DFT results

## MgAgCl3 (space group R-3, No. 148)
DFT-LDA results
B_0: 52 GPa

## LiInSeS (space group I212121)
DFT (PBEsol) results
B_0: 36 GPa

## TaMoSe3Te (space group P3m1, No. 156)
rVV10 results
B_0: 46 GPa

## HgZn3S2Te2 (space group P3m1, No. 156)
DFT (PBEsol) results
B_0: 55 GPa

## Na2MgSbH (space group P4/mmm, No. 123)
PET-MAD-S 1.6 (machine-learned potential) results
B_0: 33 GPa

## FrBaF3 (space group R3c, No. 161)
DFT (PBEsol) results
B_0: 33 GPa

## Ti2Cu (space group P21/m, No. 11)
PET-MAD-S 1.6 (machine-learned potential) results
remark: doubtful
B_0: 111 GPa

## RbBaHgSb (space group F-43m)
DFT (PBEsol) results
B_0: 25 GPa

## Sr2Sc2InGa (space group Imma)
PET-MAD-S 1.6 (machine-learned potential) results
B_0: 42 GPa

## In4BAs5 (space group Imm2, No. 44)
SevenNet-l3i5 (machine-learned potential) results
B_0: 49 GPa

## In2TlAl2Sb5 (space group Imm2)
DFT (PBEsol) results
B_0: 45 GPa

## YGa2AlN4 (space group Pmm2, No. 25)
SevenNet-0 (machine-learned potential) results
B_0: 141 GPa

## TiAu4Ag (space group C2/m)
r2SCAN meta-GGA results
B_0: 141 GPa

## In3Al3N2As4 (space group P3m1)
MACE-MPA-0 (machine-learned potential) results
B_0: 76 GPa

## AgPd2Pt5 (space group Amm2, No. 38)
DFT (PBEsol) results
B_0: 239 GPa

## TaNb3C2Sb2 (space group P3m1, No. 156)
DFT (PBEsol) results
B_0: 192 GPa

## Y2LiSb4 (space group P-4m2, No. 115)
DFT (PBEsol) results
B_0: 60 GPa

## SrZrF6 (space group Fm-3m, No. 225)
DFT-LDA results
B_0: 60 GPa

## Sr3VAsO8 (space group R3m, No. 160)
PET-MAD-S 1.6 (machine-learned potential) results
B_0: 92 GPa

## Zr2VCN (space group C2, No. 5)
MACE-MPA-0 (machine-learned potential) results
B_0: 188 GPa

## PtO2F (space group C2221, No. 20)
DFT (PBEsol) results
B_0: 19 GPa

## Nb3VCN2 (space group Immm, No. 71)
DFT (PBEsol) results
B_0: 281 GPa

## Sr2NiGe (space group R3m, No. 160)
DFT (PBEsol) results
B_0: 26 GPa

## Cu2CdSiO3Se (space group Cm, No. 8)
DFT (PBEsol) results
B_0: 107 GPa